Computed values

bare α-quartz SiO2(0001), closed by siloxane bridges, reaction BCl3 → BCl2* + Cl* (dissociative adsorption), 1.44 nm² cell; transition-state theory on r2SCAN+rVV10 (remark: this method missed its lab check on barriers; may be largely strain); log10 of the pseudo-first-order rate constant (s⁻¹) for reaction of a free site with the gas at 1 Torr and 100 °C: -42.7; log10 of the pseudo-first-order rate constant (s⁻¹) for reaction of a free site with the gas at 1 Torr and 200 °C: -33.5; log10 of the pseudo-first-order rate constant (s⁻¹) for reaction of a free site with the gas at 1 Torr and 300 °C: -27.4; log10 of the pseudo-first-order rate constant (s⁻¹) for reaction of a free site with the gas at 1 Torr and 400 °C: -23.2; common logarithm of the rate coefficient in s⁻¹ for reaction from the adsorbed state at T = 100 °C: -35.8; common logarithm of the rate coefficient in s⁻¹ for reaction from the adsorbed state at T = 200 °C: -25.9